Ti in Fm3̄m, (110) face, 5.7 Å thick layer | DFT-r2SCAN (remark: doubtful: it includes the strain energy of another functional's geometry) | surface energy per unit area 2.03 J m-2; vs expt.: Ti (phase not stated): mean surface energy = 1.69 J/m² (solid-vapor, at the melting point)
wurtzite InSb in P63mc, (11-20) surface, 4.6 Å film | rev-vdW-DF2 (remark: doubtful: it includes the strain energy of another functional's geometry) | surface energy per unit area 0.39 J m-2
beta-Co, (311) face, 10.4 Å thick layer | DFT (LDA) (remark: doubtful: it includes the strain energy of another functional's geometry) | surface energy per unit area 3.27 J m-2; vs expt.: Co (Fm-3m): mean surface energy = 2.282 J/m² (high temperature, near melting point)
TiSiO₄ in I4₁md, (110) face, 4.4 Å thick layer | MACE-MPA-0 (machine-learned potential) | surface energy per unit area 0.69 J m-2
Li₂PdO₂ in Immm, (010) face, 7.6 Å thick layer | AM05 (remark: doubtful: it includes the strain energy of another functional's geometry) | surface energy per unit area 0.75 J m-2
TlIn in R3̄m, (112̄0) face, 8.7 Å thick layer | PET-OMat-S (machine-learned potential) | surface energy per unit area 0.29 J m-2
IrNiGaBi in Pmn2₁, (100) face, 3.9 Å thick layer | DFT-r2SCAN | surface energy per unit area 0.84 J m-2
SnS₂ in I4̄2d, (110) face, 13.6 Å thick layer | PET-MAD-S 1.6 (machine-learned potential) | surface energy per unit area 0.61 J m-2
CrSn₂ in P6₄22, (0001) face, 5.0 Å thick layer | SevenNet-0 (machine-learned potential) | surface energy per unit area 0.25 J m-2
ordered InP₀.₅Sb₀.₅ in P3m1, (112̄0) face, 4.4 Å thick layer | PET-OMAD-S+D3(BJ) (machine-learned potential) | surface energy per unit area 0.62 J m-2
monoclinic GaAlO₃ in C2/m, (100) face, 17.7 Å thick layer | DFT (LDA) (remark: doubtful: it includes the strain energy of another functional's geometry) | surface energy per unit area 0.86 J m-2
ordered In₀.₂Ga₀.₄Al₀.₄As in Cm, (010) face, 8.2 Å thick layer | PBE+D3(BJ) (remark: doubtful: it includes the strain energy of another functional's geometry) | surface energy per unit area 0.81 J m-2
low quartz (SiO₂), (0001) face, 9.2 Å thick layer | BLYP (remark: doubtful: it includes the strain energy of another functional's geometry) | surface energy per unit area 2.12 J m-2; vs expt.: SiO2 (quartz, P3121): mean surface energy = 0.78 J/m² (powder)
Al₂Ru in Fm3̄m, (110) face, 8.2 Å thick layer | optB88-vdW (remark: doubtful: it includes the strain energy of another functional's geometry) | surface energy per unit area 1.61 J m-2
GeNiSi in F4̄3m, (110) face, 7.9 Å thick layer | PET-OMat-S (machine-learned potential) | surface energy per unit area 0.93 J m-2
rutile SnO₂, (100) face, 7.2 Å thick layer | DFT (LDA) (remark: doubtful: it includes the strain energy of another functional's geometry) | surface energy per unit area 1.58 J m-2
B33 ZrNi in Cmcm, (010) surface, 4.9 Å film | MACE-MPA-0 (machine-learned potential) | surface energy per unit area 1.39 J m-2
6R-CaSi₂, (112̄0) face, 5.8 Å thick layer | DFT-PBE | surface energy per unit area 0.78 J m-2
Na₄SnS₄ in P4̄2₁c, (001) face, 6.9 Å thick layer | DFT-PBE (remark: doubtful: it includes the strain energy of another functional's geometry) | surface energy per unit area 0.40 J m-2
beta-Sn₃N₄, (0001) face, 3.4 Å thick layer | DFT-PBEsol | surface energy per unit area 0.90 J m-2
C49 TiSi2 in Cmcm, (001) surface, 7.1 Å film | DFT-PBEsol | surface energy per unit area 1.88 J m-2
cubic BN, (110) face, 19.1 Å thick layer | non-SCC DFTB+LJ (tight binding) | surface energy per unit area 1.74 J m-2
HfSiO₄ in I4₁/amd, (110) face, 7.0 Å thick layer | revPBE (remark: doubtful: it includes the strain energy of another functional's geometry) | surface energy per unit area 1.10 J m-2
BaPtSb in P6̄m2, (112̄0) face, 11.3 Å thick layer | SevenNet-l3i5 (machine-learned potential) | surface energy per unit area 0.50 J m-2
ordered Hg₀.₄Zn₀.₆S₀.₈Se₀.₂ in R3m, (112̄0) face, 7.9 Å thick layer | DFT-r2SCAN | surface energy per unit area 0.30 J m-2
beta-Si₃N₄ in P6₃/m, (0001) face, 5.8 Å thick layer | DFT-PBEsol | surface energy per unit area 2.80 J m-2; vs expt.: Si3N4 (phase not stated): mean surface energy = 1.8 J/m² (powder, clean, not oxidised)
ZrTaC₂ in P4/mmm, (110) face, 4.6 Å thick layer | DFT-PBE | surface energy per unit area 1.64 J m-2
SrHfO3 in Pnma, (100) surface, 5.8 Å film | DFT-r2SCAN | surface energy per unit area 1.29 J m-2
ordered Ga₀.₇₅Al₀.₂₅N in Cm, (010) face, 4.7 Å thick layer | MACE-MPA-0+D3(BJ) (machine-learned potential) | surface energy per unit area 2.16 J m-2
Ni3Sn4 in C2/m, (001) surface, 5.1 Å film | DFT-PBE | surface energy per unit area 0.81 J m-2
niccolite (NiAs), (112̄0) face, 3.6 Å thick layer | DFT-r2SCAN | surface energy per unit area 0.65 J m-2
PdAu in Pm3̄m, (110) face, 11.4 Å thick layer | EAM (force field) | surface energy per unit area 1.24 J m-2